alpha-PbO2-type TiO2(001) surface, thickness t = 9.9 Å by Buckingham (force field) -> surface energy per unit area 1.90 J/m² [lab value: TiO2 (rutile, P42/mnm): mean surface energy 2.2 J/m² (surface enthalpy)]
hexagonal TiAl in #187 by GGA-PBE -> a-axis length 2.883 Å, unit-cell edge length c 4.645 Å, density 3.719 g/cm3, avg. NN distance rNN 2.857 Å, shortest interatomic distance d_min 2.857 Å [lab value: TiAl (γ, P4/mmm): density 3.83 g/cm³]
ThGeSe in I4/mmm, neutral Se vacancy, 30-atom cell, from the pure elements by SevenNet-l3i5 (machine-learned potential) -> ΔEf 3.12 eV
trigonal HfSnPtSe6 in #156 by PBE+D3(BJ) -> a-axis length 3.768 Å, unit-cell edge length c 17.02 Å
ScGe2SbS5 in P3m1, sheet, 1 layer by optB88-vdW (remark: doubtful) -> E_vac − E_VBM 6.48 eV
C1b NiMnSb, point defect v_{Sb}^×, 24-atom cell, μi = μi(pure element) by r²SCAN (remark: doubtful: it includes the strain energy of another functional's geometry) -> ΔEf 3.98 eV
trigonal TaNI in #156 by PBE+D3(BJ) -> volume per atom 19.0 A^3/atom
monoclinic LuNbS6 in #6 by SevenNet-l3i5+D3(BJ) (machine-learned potential) -> GH 17.43 GPa, Young's modulus (Voigt–Reuss–Hill average) 45.50 GPa, isotropic Poisson ratio (VRH) 0.305
rhombohedral MoRh in #166, point defect Pt_{Rh}, -1% biaxial strain in the (0001) plane (cubic {111}), 1 in 16 substituted by GGA-PBEsol -> a-axis length 2.694 Å, unit-cell edge length c 13.54 Å, ⟨dNN⟩ (dopant site, 12-fold coordination) 2.732 Å, volumetric strain based on volume per atom 0.177 %
CuAl2-type Ta2Ni(101) surface, thickness t = 7.7 Å by GGA-PBE -> calculated VBM–CBM gap 0.00 eV [lab value: bulk Ta2Ni (C16, I4/mcm): band gap 0 eV (a metal, no gap)]
monoclinic Pb6Zr3Ti3O16Cl2 in #8, pair arrangement: intermediate by MACE-MPA-0 (machine-learned potential) -> pair interaction energy (negative = attractive) 0.394 eV
orthorhombic LaTe3 in #63 by vdW-DF-C09 -> ΔHf -1.10 eV per atom
hexagonal WMo3S8 in #187, point defect W_{Mo}^× (site 2 of 2), 48-atom host supercell by PBE+D3(BJ) -> average outward movement of the atoms coordinating the defect site 0.002 Å, maximum host-atom displacement 0.005 Å
NiAs-type MgS in P63/mmc, Ag substituting for Mg, 1 in 18 by GGA-PBEsol -> a-axis length 3.632 Å, unit-cell edge length c 6.126 Å, ⟨dNN⟩ (dopant site, 6-fold coordination) 2.643 Å, volumetric strain based on volume per atom 0.282 %
hexagonal diamond Sn in P63/mmc, (0001) surface, 15.2 Å film, hydrogen-capped by PET-OMAD-S (machine-learned potential) -> γ (relative to bulk and molecular H2) 0.412 J/m²
rhombohedral BiGaO3 in #161, point defect Bi_{Ga}^×, 30-atom cell, μi = μi(pure element) by GGA-PBE -> ΔEf 3.32 eV
cubic Sc3MgC in #221 by GGA-PBEsol -> bulk modulus K 89 GPa
chloromagnesite (MgCl2), 2D slab, 2-layer slab by HSE06@PBE -> calculated VBM–CBM gap 7.31 eV [lab value: bulk MgCl2 (R-3m): band gap 9.2 eV]
rhombohedral Lu2ScAlO6 in #146 by GGA-PBEsol -> stiffness matrix element C33 229.0 GPa, stiffness matrix element C44 84.65 GPa, isotropic Poisson ratio (VRH) 0.301, longitudinal sound velocity vl (polycrystalline) 6.246 km/s, transverse acoustic velocity vT in polycrystalline form 3.330 km/s, Debye temperature from elastic wave velocities 488.4 K
WSSe, point defect N_{S} in a sheet, 1 in every 12 substituted by PET-OMat-S (machine-learned potential) -> substitutional energy 1.57 eV
hexagonal TaMoS2Se2 in #187 by PBE+D3(BJ) -> density of electronic states g(E) within roughly 0.4 eV on either side of the Fermi level 0.367 states/eV per atom
orthorhombic Hf2CSi in #31, point defect Al_{Si}, 1 in every 8 substituted by rev-vdW-DF2 -> density of electronic states g(E) within roughly 0.4 eV on either side of the Fermi level 0.426 states/eV per atom
Ag, (0001)-cut slab, thickness: approx. 14 Å by PW91 -> calculated VBM–CBM gap 0.00 eV
BiI3, sheet by r²SCAN -> E_vac − E_VBM 6.82 eV
orthorhombic Ba2CaHf2ZrO9 in #38 by GGA-PBE (remark: doubtful) -> harmonic mean of the directional hole effective masses 1.323 m_e
tetragonal SrFe2As2 in #139 by WC (remark: doubtful) -> density of electronic states g(E) within roughly 0.2 eV on either side of the Fermi level 0.625 states/eV per atom
InAlAsSb in Pm by PET-OMat-S+D3(BJ) (machine-learned potential) -> bulk modulus K 53 GPa
B1 LiBr(001) surface, thickness t = 16.5 Å by GGA-PBE -> E_vac − E_VBM 6.63 eV
rutile VO2 in P42/mnm, (100) surface, 4.6 Å film by GGA-PBE -> avg. NN distance rNN 1.803 Å, z_max − z_min of the slab's atomic positions 4.198 Å, shortest interatomic distance d_min 1.798 Å
orthorhombic TiOCl in #59, 2D slab, 1L by DFT-LDA -> cleavage energy 0.18 J/m²
tetragonal HfO2(100) surface, thickness t = 8.8 Å by PBE+rVV10L (remark: doubtful: it includes the strain energy of another functional's geometry) -> surface energy per unit area 1.70 J/m²
MgCuSe2 in Pmn21 by GGA-PBEsol -> volume per atom 22.9 A^3/atom